According to PET-OMat-S (machine-learned potential), ZrAuAl in P63mc has a lowest ω_opt(Γ) (< 0 if imaginary) of 85.06 cm^-1.